Crystal  Symmetry  System  Functional  Remark  Surface energy σ [J/m2]
In3P2As  C2  (100) surface, 12.6 Å film  r²SCAN+D3(BJ)  -  0.8
Hf₃CoGe₂  Pnma, No. 62  (100)-oriented surface, 5.3 Å film  HSE06  doubtful: it includes the strain energy of another functional's geometry  1.9
Ba6Pt2Au  P-31m  (10-10) surface, 13.7 Å film  PBEsol  -  0.6
Ag₂TeI₄  I4/m, No. 87  (100)-oriented surface, 8.0 Å film  r2SCAN  -  0.2
Pt2ZnGe2  P-3m1  (11-20) surface, 8.6 Å film  LDA  doubtful: it includes the strain energy of another functional's geometry  1.0
V₇Si  I4/mmm, No. 139  (100)-oriented surface, 6.3 Å film  LDA  doubtful: it includes the strain energy of another functional's geometry  2.8
Hf₂Se₃  P2₁/m, No. 11  (010)-oriented surface, 5.5 Å film  PET-MAD-S 1.6 (machine-learned potential)  -  0.9
CdHg₂Te₃  I4̄m2, No. 119  (100)-oriented surface, 9.2 Å film  r²SCAN+D4+SOC  doubtful: it includes the strain energy of another functional's geometry  0.3
CdHg₂S₃  Imm2, No. 44  (100)-oriented surface, 8.3 Å film  r²SCAN+SOC  doubtful: it includes the strain energy of another functional's geometry  0.3
Ti₄Nb₄Rh  I4/mmm, No. 139  (110)-oriented surface, 13.6 Å film  PBEsol  -  2.3
Y₃Cu₄Zn₂  C2/m, No. 12  (110)-oriented surface, 11.6 Å film  r²SCAN+rVV10  doubtful: it includes the strain energy of another functional's geometry  1.5
SrLaCo  Cmcm, No. 63  (001)-oriented surface, 9.8 Å film  MACE-MPA-0 (machine-learned potential)  -  0.4
SrPt₂Ge  P6₃/mmc, No. 194  (101̄0)-oriented surface, 11.3 Å film  r2SCAN  doubtful: the cell's symmetry or starting geometry may have kept it from a lower structure  1.4
InBiTe₂  R3m, No. 160  (112̄0)-oriented surface, 8.8 Å film  LDA  doubtful: it includes the strain energy of another functional's geometry  0.4
Sr2CrN3  P-1  (001) surface, 6.0 Å film  CHGNet 0.3.0 (machine-learned potential)  -  0.4
Ta₄W₅  P3̄m1, No. 164  (101̄0)-oriented surface, 11.7 Å film  r2SCAN  -  3.5
ZrNb₂C₃  Immm, No. 71  (010)-oriented surface, 6.8 Å film  PET-OMAD-S (machine-learned potential)  -  1.7
Y₂AgSe  Cmcm, No. 63  (001)-oriented surface, 4.1 Å film  r2SCAN  -  1.1
Zr3PtNi2Zn3  P-62m  (10-10) surface, 18.0 Å film  PBEsol  -  2.3
Sn₅S₆  C2/m, No. 12  (110)-oriented surface, 11.8 Å film  r²SCAN+D3(BJ)  doubtful: the cells may differ in a second way, such as a distortion that only some of them made, so their differences needn't come from the stated change  0.2
Ti₂Co₂In  P4/mbm, No. 127  (100)-oriented surface, 10.5 Å film  HSE06  doubtful: it includes the strain energy of another functional's geometry  2.0
Co2NiCu  P3m1  (11-20) surface, 6.2 Å film  EAM (force field)  -  2.1
AuCoS2  P63/mmc  (11-20) surface, 5.0 Å film  r2SCAN  -  0.9
RuCuZn₂  Fm3̄m, No. 225  (110)-oriented surface, 4.2 Å film  r2SCAN  -  1.5